First-principles data

tetragonal YHfIr2 (P4/mmm, No. 123)
functional: DFT (PBEsol)
elastic constant C13: 143.6 GPa
elastic constant C33: 254.9 GPa
elastic constant C44: 62.78 GPa
Drude plasma energy (mean over directions): 4.782 eV
Drude plasma energy (in the basal plane): 4.008 eV
Drude plasma energy (along c): 6.040 eV

trigonal PSeCl (P3m1, No. 156)
functional: rVV10
elastic constant C13: 16.75 GPa
elastic constant C33: 42.62 GPa
elastic constant C44: 13.41 GPa
Poisson's ratio (Hill average): 0.266

tetragonal RbK2H2F (I4/mmm, No. 139)
functional: DFT (PBEsol)
elastic constant C13: 7.94 GPa
elastic constant C33: 39.19 GPa
elastic constant C44: 10.24 GPa
Poisson's ratio (Hill average): 0.233
longitudinal speed of sound in a polycrystal: 3.896 km/s
transverse speed of sound in a polycrystal: 2.299 km/s

rhombohedral BaAuNiGa (R3m, No. 160)
functional: DFT (PBEsol)
elastic constant C13: 26.13 GPa
elastic constant C33: 77.41 GPa
elastic constant C44: 8.03 GPa
Drude plasma energy (mean over directions): 4.124 eV
Drude plasma energy (in the basal plane): 4.720 eV
Drude plasma energy (along c): 2.540 eV